We ran r2SCAN on Cu3Ga4IrSr2 [#115] and found that its nearest-neighbour Cu–Ga distance is 2.48 angstrom, its nearest-neighbour Ir–Ga distance is 2.48 angstrom and its nearest-neighbour Sr–Cu distance is 3.24 angstrom.
When HO3PTl [#14] is calculated with r2SCAN, the nearest-neighbour H–O distance is 1.02 angstrom, the nearest-neighbour P–O distance is 1.51 angstrom and the nearest-neighbour Tl–O distance is 2.76 angstrom.
We ran r2SCAN on ClO2Pu2 [#164] and found that its nearest-neighbour Pu–O distance is 2.32 angstrom and its nearest-neighbour Pu–Cl distance is 3.14 angstrom.
When Co2SnZr [#194] is calculated with r2SCAN, the Co–Co nearest-neighbor distance is 2.37 angstrom, the nearest-neighbour Co–Sn distance is 2.62 angstrom and the nearest-neighbour Co–Zr distance is 2.75 angstrom.
When C22H32N2O5 [#1] is calculated with r2SCAN+rVV10, the nearest-neighbour H–N distance is 1.01 angstrom, the nearest-neighbour C–H distance is 1.08 angstrom, the nearest-neighbour C–O distance is 1.21 angstrom and the C–C nearest-neighbor distance is 1.39 angstrom.
We ran r2SCAN+U on O6PuRb3Sr2 [#12] and found that its nearest-neighbour Pu–O distance is 2.18 angstrom, its nearest-neighbour Sr–O distance is 2.54 angstrom and its nearest-neighbour Rb–O distance is 2.85 angstrom.
When CrNa2SbTe4 [#10] is calculated with r2SCAN+rVV10, the nearest-neighbour Cr–Te distance is 2.81 angstrom, the nearest-neighbour Sb–Te distance is 3.02 angstrom and the nearest-neighbour Na–Te distance is 3.12 angstrom.
We ran r2SCAN on MnRh4Ga3 [R-3m] and found that its nearest-neighbour Rh–Ga distance is 2.54 angstrom and its nearest-neighbour Mn–Rh distance is 2.63 angstrom.
We ran r2SCAN on ScZrNiCu [F-43m] and found that its nearest-neighbour Sc–Ni distance is 2.78 angstrom, its nearest-neighbour Zr–Cu distance is 2.78 angstrom and its nearest-neighbour Zr–Ni distance is 2.78 angstrom.
We ran r2SCAN+rVV10 on K3La2Se6U [#12] and found that its nearest-neighbour U–Se distance is 2.98 angstrom, its nearest-neighbour La–Se distance is 3.02 angstrom and its nearest-neighbour K–Se distance is 3.31 angstrom.
When LaAg(IO3)4 [Cc] is calculated with r2SCAN+rVV10, the nearest-neighbour I–O distance is 1.80 angstrom, the nearest-neighbour Ag–O distance is 2.34 angstrom and the nearest-neighbour La–O distance is 2.39 angstrom.
We ran r2SCAN on YSc2AlC [P4/mmm] and found that its nearest-neighbour Sc–C distance is 2.27 angstrom, its nearest-neighbour Y–C distance is 2.42 angstrom and its nearest-neighbour Y–Al distance is 3.21 angstrom.
We ran r2SCAN on Al7Co2Mg3 [#15] and found that its nearest-neighbour Co–Al distance is 2.35 angstrom and its nearest-neighbour Mg–Co distance is 2.59 angstrom.
When Mg2Ge [Pnma] is calculated with r2SCAN, the nearest-neighbour Mg–Ge distance is 2.65 angstrom.
When dititanium monoxide [#63] is calculated with r2SCAN, the nearest-neighbour Ti–O distance is 2.07 angstrom.
We ran r2SCAN+rVV10 on Ca3PbTe4 [#47] and found that its nearest-neighbour Ca–Te distance is 3.16 angstrom and its nearest-neighbour Pb–Te distance is 3.20 angstrom.
We ran r2SCAN on Ir3MnRh12 [#123] and found that its nearest-neighbour Rh–Ir distance is 2.68 angstrom, its Rh–Rh nearest-neighbor distance is 2.68 angstrom and its nearest-neighbour Mn–Rh distance is 2.69 angstrom.
When Ca2LaSe3 [#164] is calculated with r2SCAN+rVV10, the nearest-neighbour Ca–Se distance is 2.95 angstrom and the nearest-neighbour La–Se distance is 3.05 angstrom.
When TiPd8Sb2 [C2/m] is calculated with r2SCAN, the nearest-neighbour Pd–Sb distance is 2.63 angstrom and the nearest-neighbour Ti–Pd distance is 2.69 angstrom.
We ran r2SCAN on AgFeSc4 [#15] and found that its nearest-neighbour Sc–Fe distance is 2.57 angstrom and its nearest-neighbour Sc–Ag distance is 2.85 angstrom.
When CaMnF6 [Fm-3m] is calculated with r2SCAN+U, the nearest-neighbour Mn–F distance is 1.81 angstrom and the nearest-neighbour Ca–F distance is 2.24 angstrom.
We ran r2SCAN on Y6Fe2Al [Immm] and found that its Fe–Fe nearest-neighbor distance is 2.19 angstrom, its nearest-neighbour Y–Fe distance is 2.85 angstrom and its nearest-neighbour Y–Al distance is 3.07 angstrom.
We ran r2SCAN on Hf6RhSe2 [#189] and found that its nearest-neighbour Hf–Rh distance is 2.61 angstrom and its nearest-neighbour Hf–Se distance is 2.85 angstrom.
When AsCa2ClO4 [#57] is calculated with r2SCAN, the nearest-neighbour As–O distance is 1.68 angstrom, the nearest-neighbour Ca–O distance is 2.33 angstrom and the nearest-neighbour Ca–Cl distance is 2.81 angstrom.
We ran r2SCAN+rVV10 on Ag2SrTe2 [#164] and found that its nearest-neighbour Ag–Te distance is 2.86 angstrom and its nearest-neighbour Sr–Te distance is 3.29 angstrom.
We ran r2SCAN+U on Br5NaU [#15] and found that its nearest-neighbour U–Br distance is 2.73 angstrom and its nearest-neighbour Na–Br distance is 2.92 angstrom.
We ran r2SCAN on AlBa2LiSi2 [#72] and found that its nearest-neighbour Al–Si distance is 2.62 angstrom, its nearest-neighbour Li–Si distance is 2.78 angstrom and its nearest-neighbour Li–Ba distance is 3.33 angstrom.
We ran r2SCAN+U on KMn2O4 [#2] and found that its nearest-neighbour Mn–O distance is 1.89 angstrom and its nearest-neighbour K–O distance is 2.67 angstrom.
When Cu2Te2Y7 [#44] is calculated with r2SCAN, the nearest-neighbour Y–Cu distance is 2.86 angstrom and the nearest-neighbour Y–Te distance is 3.13 angstrom.
We ran r2SCAN on Ba6In2N [#225] and found that its nearest-neighbour Ba–N distance is 2.69 angstrom and its nearest-neighbour Ba–In distance is 4.00 angstrom.
When Ir2RhY3 [#65] is calculated with r2SCAN, the nearest-neighbour Y–Ir distance is 2.95 angstrom and the nearest-neighbour Y–Rh distance is 2.96 angstrom.
We ran r2SCAN on Al4RuSr [#51] and found that its nearest-neighbour Ru–Al distance is 2.37 angstrom and its nearest-neighbour Sr–Ru distance is 3.19 angstrom.